First-principles data

At the r²SCAN level, the Cu-Au-Ga compound Cu₃Au₂Ga (Cmmm) shows a nearest neighbours (Cu–Ga) of 2.58 Å and a nearest neighbours (Cu–Au) of 2.64 Å. At the r2SCAN shifted to the HSE06 gap + spin-orbit coupling level, Cs₂US₄ (cesium uranium sulfide) (I4/mmm) shows a refractive index at long wavelengths of 2.62, an electronic permittivity of 6.85, a refractive index at 589 nm of 2.63, a birefringence at long wavelengths of 0.329, a birefringence at 589 nm of 0.278 and an onset of direct absorption at 1 per μm of 1.07 eV. At the r²SCAN level, L10 TiGa shows a field gradient Vzz (Ti) of 3.05 ×10²¹ V/m², a field gradient's asymmetry (Ti) of 0.00, a quadrupole coupling size (Ti) of 18.2 MHz, a highest NQR line (Ti) of 3.91 MHz, a field gradient Vzz (Ga) of -8.64 ×10²¹ V/m² and a field gradient's asymmetry (Ga) of 0.00. According to r2SCAN+rVV10, LaAg2SnSe4 (P2/m) has an electrons per atom (filled shells, Ag 4d) of 9.8, a band centre from the Fermi level (filled shells, Ag 4d) of -3.65 eV, an electrons per atom (filled shells, La 5d) of 1.8, an electrons per atom (filled shells, La 4f) of 0.2, a band centre from the Fermi level (filled shells, La 4f) of -1.56 eV and an electrons per atom (filled shells, Sn 5s) of 1.7. According to r2SCAN+U, Bi₂CuVO₇ (bismuth copper vanadium oxide) (P1̄) has a field gradient Vzz (V) of -3.02 ×10²¹ V/m², a field gradient's asymmetry (V) of 0.43, a quadrupole coupling size (V) of 3.80 MHz and a highest NQR line (V) of 0.798 MHz. At the r²SCAN level, the Hf-Ti-Ga compound HfTi₂Ga (P4/mmm) shows a field gradient Vzz (Hf) of -7.79 ×10²¹ V/m², a field gradient's asymmetry (Hf) of 0.00, a quadrupole coupling size (Hf) of 635 MHz, a highest NQR line (Hf) of 136 MHz, a field gradient Vzz (Ti) of -3.81 ×10²¹ V/m² and a field gradient's asymmetry (Ti) of 0.27. At the r²SCAN level, Hf3Cu4Sn4 (I-42m) shows an elastic constant (C11) of 182 GPa, an elastic constant (C12) of 68.1 GPa, an elastic constant (C13) of 65.6 GPa, an elastic constant (C33) of 174 GPa, an elastic constant (C44) of 58.6 GPa and an elastic constant (C66) of 65.6 GPa. According to HSE06, Rb2WI2Cl4 (I4/mmm) has a calculated band gap of 1.40 eV. At the HSE06 level, TaVSe₃ (tantalum vanadium selenide) (C2/m) shows a sizes of the largest moments within atomic spheres (V) of 1.01 μB and a sizes of the largest moments within atomic spheres (Ta) of 0.19 μB. According to r²SCAN, the Y-Mg-Au-Ga compound YMgAu₄Ga₂ (R3̄m) has a resistivity times mean free path along worst axis of 17.0 ×10⁻¹⁶ Ω m². At the r2SCAN+U+rVV10 shifted to the HSE06 gap level, Zn₂MnBr₆ (zinc manganese bromide) (Ibam) shows an onset of direct absorption at 1 per μm of 4.66 eV, a calculated onset above band gap of 0.07 eV, an onset of direct absorption at 10 per μm of 5.20 eV, a direct absorption at 589 nm of 0.00 per μm and an efficiency of an ideal solar cell 0.5 μm thick by direct absorption of 0.0 %. At the r2SCAN+U level, LaMo₃(BO₃)₄ (R32) shows a shear modulus of 44.3 GPa, a Young's modulus of 122 GPa, a Poisson ratio of 0.38, a density of 4.86 g/cm³, a hydrostatic bulk modulus of 156 GPa and a universal anisotropy index of 4.5. At the r²SCAN level, Pd8Ga2P (C2/m) shows a mean interband ε2 from 800 to 2500 nm of 40. According to r²SCAN, SrFeCuAs2 (I-4m2) has a formation energy of -0.64 eV per atom. At the r²SCAN level, the Ti-Pt-Zn compound Ti₂PtZn₂ (I4/mmm) shows a magnetic moment of 0.00 μB per atom. According to r²SCAN, ZrCo3Al2 (P4/mmm) has an absorption of a small sphere in water (400 to 700 nm) of 15 μm²/μm³ and an absorption of a small sphere in water (700 to 1350 nm) of 5.5 μm²/μm³. According to r2SCAN+U+rVV10, RbMnBr₃ (rubidium manganese bromide) (P6₃/mmc) has a hole mass (in the ab plane) of 1.8 m_e and a hole mass (along c) of 17 m_e. At the r²SCAN level, Hf2Zn2C (R-3m) shows an interband ε2 (0.5 eV) of 18, an interband ε2 (0.75 eV) of 29, an interband ε2 (1 eV) of 42, an interband ε2 (1.25 eV) of 48, an interband ε2 (1.5 eV) of 52 and an interband ε2 (2 eV) of 29. According to r2SCAN+rVV10 shifted to the HSE06 gap, K₂GaAlTe₄ (potassium gallium aluminum telluride) (I4̄) has a refractive index at long wavelengths of 2.45, an electronic permittivity of 6.02, a refractive index at 589 nm of 2.71, a birefringence at long wavelengths of 0.183, a birefringence at 589 nm of 0.173 and an onset of direct absorption at 1 per μm of 2.69 eV. At the r²SCAN level, Li₂LaNpF₈ (lithium lanthanum neptunium fluoride) (I4̄) shows a volume of 13.6 Å³ per atom. According to r2SCAN+rVV10, CsMnS₂ (cesium manganese sulfide) (C2/c) has a hole mass (along c) of 1.1 m_e and a hole mass (normal to the bc plane) of 47 m_e. At the r²SCAN level, the Pu-Ru-Pb compound Pu₂RuPb (P4/mmm) shows an electrons per atom (filled shells, Pu 6d) of 2.3, a band centre from the Fermi level (filled shells, Pu 6d) of -2.26 eV, an electrons per atom (filled shells, Pu 5f) of 5.3, a band centre from the Fermi level (filled shells, Pu 5f) of -1.29 eV, an electrons per atom (filled shells, Ru 4d) of 7.2 and a band centre from the Fermi level (filled shells, Ru 4d) of -2.34 eV. According to r²SCAN, the Mo-Pd-Pt compound MoPd₈Pt₂ (P1̄) has a volume of 14.9 Å³ per atom. At the r²SCAN level, Ba2(CN2)F2 (P-3m1) shows an electrons per atom (filled shells, F 2p) of 5.8 and a band centre from the valence band top (filled shells, F 2p) of -3.71 eV. At the r²SCAN level, Ba₂Ti₄O₉F₂ (C2/m) shows an elastic constant (C11) of 216 GPa, an elastic constant (C12) of 102 GPa, an elastic constant (C13) of 84.7 GPa, an elastic constant (C22) of 272 GPa, an elastic constant (C23) of 104 GPa and an elastic constant (C33) of 178 GPa. At the r²SCAN level, Cs₃EuF₇ (cesium europium fluoride) (Cm) shows a formation energy of -3.08 eV per atom. At the r²SCAN level, the V-Ni-Pt compound VNi₆Pt (P6̄m2) shows a resistivity times mean free path along worst axis of 11.4 ×10⁻¹⁶ Ω m² and a spin polarisation of current of 13 %. At the r2SCAN+U level, FeOF (P4₁2₁2) shows an electrons per atom (filled shells, Fe 3d) of 5.6, a band centre from the valence band top (filled shells, Fe 3d) of -5.54 eV, an electrons per atom (filled shells, O 2p) of 5.2, a band centre from the valence band top (filled shells, O 2p) of -2.35 eV, an electrons per atom (filled shells, F 2p) of 5.7 and a band centre from the valence band top (filled shells, F 2p) of -4.30 eV. At the r2SCAN+rVV10 level, CeBiNSe₂ (P4/nmm) shows an electron mass (in the ab plane) of 0.16 m_e and an electron mass (along c) of 1.8 m_e. At the r²SCAN level, In₆ReO₁₂ (indium rhenium oxide) (R3̄) shows a formation energy of -1.79 eV per atom. At the r²SCAN level, the La-Pd-Al compound LaPd₂Al₃ (P6/mmm) shows a resistivity times mean free path along worst axis of 15.8 ×10⁻¹⁶ Ω m². According to r²SCAN, La₂TiAu₃Ge₄ (lanthanum titanium gold germanide) (P4̄m2) has a quadrupole coupling size (Ti) of 17.8 MHz and a highest NQR line (Ti) of 3.81 MHz.